Cl on O's site in amorphous InGaZnO4 (cooled at 3 K/ps), Fermi level at the conduction band minimum, against ½Cl2 and ½O2 / r²SCAN (remark: a learned potential made the glass; not checked against measurements) / standard deviation of the formation energy over sites, charge state +1: 0.65 eV
Cl at an interstitial site in amorphous In-Ga-Zn oxide (In:Ga:Zn = 1:3:6 at. ratio), Fermi energy at EC, chemical potential set by ½Cl2 / r²SCAN (remark: a learned potential made the glass; not checked against measurements) / standard deviation of the formation energy over sites, charge state -1: 0.25 eV
H-occupied O vacancy in amorphous Ga-Zn oxide with Ga:Zn = 2:1, Fermi energy set to the CBM, with respect to ½O2 and ½H2 / HSE06 (remark: a learned potential made the glass; not checked against measurements) / standard deviation of the formation energy over sites, charge state +1: 0.46 eV
Cl on O's site in amorphous In-Ga-Zn oxide (In:Ga:Zn = 4:2:3), Fermi level at the conduction band minimum, against ½Cl2 and ½O2 / r²SCAN (remark: a learned potential made the glass; not checked against measurements) / standard deviation of the formation energy over sites, charge state +1: 0.54 eV
N_O in amorphous In-Zn oxide (In:Zn = 1:1), Fermi energy set to the CBM, with respect to ½N2 and ½O2 / r²SCAN (remark: a learned potential made the glass; not checked against measurements, and a related check on crystals missed; a single hole may be bound too weakly) / standard deviation of the formation energy over sites, charge state 0: 0.27 eV
N on O's site in amorphous In-Ga oxide (In:Ga = 2:1), Fermi level at the conduction band minimum, against ½N2 and ½O2 / HSE06 (relaxed in HSE06) (remark: a learned potential made the glass; not checked against measurements, and a related check on crystals missed) / standard deviation of the formation energy over sites, charge state +1: 0.54 eV / standard deviation of the formation energy over sites, charge state 0: 0.15 eV / standard deviation of the formation energy over sites, charge state -1: 0.24 eV
one N atom replacing one O atom in amorphous In-Ga-Zn oxide (In:Ga:Zn atomic ratio 1:3:2), Fermi energy set to the CBM, with respect to ½N2 and ½O2 / HSE06 (relaxed in HSE06) (remark: a learned potential made the glass; not checked against measurements, and a related check on crystals missed) / standard deviation of the formation energy over sites, charge state +1: 0.35 eV / standard deviation of the formation energy over sites, charge state 0: 0.22 eV / standard deviation of the formation energy over sites, charge state -1: 0.28 eV
Cl at an interstitial site in amorphous In-Ga-Zn oxide (In:Ga:Zn = 1:1:2 at. ratio), Fermi energy at EC, chemical potential set by ½Cl2 / HSE06 (relaxed in HSE06) (remark: a learned potential made the glass; not checked against measurements) / standard deviation of the formation energy over sites, charge state -1: 0.30 eV
F_O in amorphous In-Zn oxide (In:Zn = 1:2), Fermi energy set to the CBM, with respect to ½F2 and ½O2 / r²SCAN (remark: a learned potential made the glass; not checked against measurements; some sites trap no further electrons) / standard deviation of the formation energy over sites, charge state +1: 0.27 eV
H at an interstitial site in amorphous In-Ga-Zn oxide (In:Ga:Zn = 10:1:1 at. ratio), Fermi energy at EC, chemical potential set by ½H2 / HSE06 (remark: a learned potential made the glass; not checked against measurements) / standard deviation of the formation energy over sites, charge state +1: 0.25 eV / site-to-site standard deviation of the defect formation energy (q = -1, hydride only for q = -1): 0.39 eV
H_O (one H on an O site) in amorphous In-Ga-Zn oxide with In:Ga:Zn = 2:3:1, Fermi energy set to the CBM, with respect to ½O2 and ½H2 / DD-PBE0 (remark: a learned potential made the glass; not checked against measurements) / standard deviation of the formation energy over sites, charge state +1: 0.46 eV
F on O's site in amorphous In2O3, Fermi level at the conduction band minimum, against ½F2 and ½O2 / r²SCAN (remark: a learned potential made the glass; not checked against measurements; the sites that gave a value needn't be typical; some sites trap no further electrons; some of its traps are shallow in r2SCAN, and may ionise in a larger cell) / standard deviation of the formation energy over sites, charge state -1: 0.81 eV
interstitial H in amorphous In-Zn oxide (In:Zn = 2:1), Fermi level at the conduction band minimum, against ½H2 / HSE06 (relaxed in HSE06) (remark: a learned potential made the glass; not checked against measurements; some of its traps are shallow in r2SCAN, and may ionise in a larger cell) / standard deviation of the formation energy over sites, charge state -1: 0.56 eV / site-to-site standard deviation of the defect formation energy (q = -1, hydride only for q = -1): 0.39 eV
amorphous indium zinc oxide (In:Zn = 5:1 in atomic ratio) with interstitial hydrogen, Fermi energy at EC, chemical potential set by ½H2 / HSE06 (remark: a learned potential made the glass; not checked against measurements) / standard deviation of the formation energy over sites, charge state +1: 0.26 eV / site-to-site standard deviation of the defect formation energy (q = -1, hydride only for q = -1): 0.36 eV
interstitial Cl in amorphous In-Ga oxide (In:Ga = 1:5), Fermi level at the conduction band minimum, against ½Cl2 / DD-PBE0 (remark: a learned potential made the glass; not checked against measurements) / standard deviation of the formation energy over sites, charge state -1: 0.39 eV
one Cl atom replacing one O atom in amorphous In-Ga-Zn oxide (In:Ga:Zn atomic ratio 2:2:1), Fermi energy set to the CBM, with respect to ½Cl2 and ½O2 / r²SCAN (remark: a learned potential made the glass; not checked against measurements; some of its traps are shallow in r2SCAN, and may ionise in a larger cell) / standard deviation of the formation energy over sites, charge state -1: 0.66 eV
interstitial F in amorphous In-Ga-Zn oxide (In:Ga:Zn = 2:1:1), Fermi level at the conduction band minimum, against ½F2 / HISS (remark: a learned potential made the glass; not checked against measurements) / standard deviation of the formation energy over sites, charge state -1: 0.25 eV
interstitial O in amorphous In-Ga oxide (In:Ga = 3:1), Fermi level at the conduction band minimum, against ½O2 / r²SCAN (remark: a learned potential made the glass; not checked against measurements, and a related check on crystals missed) / standard deviation of the formation energy over sites, charge state 0: 0.16 eV / standard deviation of the formation energy over sites, charge state -2: 0.28 eV
O at an interstitial site in amorphous In-Ga-Zn oxide (In:Ga:Zn = 3:2:1 at. ratio), Fermi energy at EC, chemical potential set by ½O2 / r²SCAN (remark: a learned potential made the glass; not checked against measurements, and a related check on crystals missed) / standard deviation of the formation energy over sites, charge state 0: 0.20 eV / standard deviation of the formation energy over sites, charge state -2: 0.22 eV
O at an interstitial site in amorphous In-Ga-Zn oxide (In:Ga:Zn = 2:1:2 at. ratio), Fermi energy at EC, chemical potential set by ½O2 / r²SCAN (remark: a learned potential made the glass; not checked against measurements, and a related check on crystals missed) / standard deviation of the formation energy over sites, charge state 0: 0.18 eV / standard deviation of the formation energy over sites, charge state -2: 0.32 eV
F_O in amorphous In-Zn oxide (In:Zn = 1:5), Fermi energy set to the CBM, with respect to ½F2 and ½O2 / HSE06 (relaxed in HSE06) (remark: a learned potential made the glass; not checked against measurements; some of its traps are shallow in r2SCAN, and may ionise in a larger cell) / standard deviation of the formation energy over sites, charge state -1: 0.54 eV
one Cl atom replacing one O atom in amorphous In-Ga-Zn oxide (In:Ga:Zn atomic ratio 1:2:1), Fermi energy set to the CBM, with respect to ½Cl2 and ½O2 / r²SCAN (remark: a learned potential made the glass; not checked against measurements; some of its traps are shallow in r2SCAN, and may ionise in a larger cell) / standard deviation of the formation energy over sites, charge state -1: 0.52 eV
oxygen vacancy (V_O) in a-Ga2O3, Fermi energy at EC, chemical potential set by ½O2 / HSE06 (remark: a learned potential made the glass; not checked against measurements) / standard deviation of the formation energy over sites, charge state +2: 0.74 eV / standard deviation of the formation energy over sites, charge state 0: 0.36 eV